Computed values

Within PET-MAD-S 1.6 (machine-learned potential), Ti substituting for Nb (site 3 of 3) in Nb7Au (space group P4/mmm) (1 in 28) is found to have an energy of substitution of -0.25 eV.
Within HSE06, In substituting for Pd (InPd) (site 1 of 3) in Sn$_3$CuPd$_4$Sr$_2$ (space group P$\bar{4}$m2) (1 in 16) is found to have an energy of substitution of 1.06 eV.
Within PBEsol, Ta substituting for vanadium (Ta$_{\mathrm{V}}$) in V$_2$Sr$_2$O$_7$ (space group C2/m) (1 in 6) is found to have an energy of substitution of -0.81 eV.
Within PET-OMat-S (machine-learned potential), In substituting for Sn (next to 2 Ge and 2 Sn) in Sn2Ge3 (space group C2) (1 in 12) is found to have an energy of substitution of 0.24 eV.